DFT results

crystal, symmetry, method, computed band gap [eV]
MgBe2P2, P-3m1, LAK, 1.26
MgI2, Fd-3m, DD-RSH-CAM with spin-orbit coupling, 4.81
Si(CN2)2, Pn-3m, HSE, 5.57
Fr2MnTeO6, P-3m1, r²SCAN+U, 2.52
Li2YBiI6, P21/m, r²SCAN+D4, 1.33
Na2SiN2, Ibam, HSE, 3.55
Co2MnMoO6, R3, r²SCAN+U, 1.39
RbCdCl3, P4/mmm, r²SCAN+rVV10, 3.34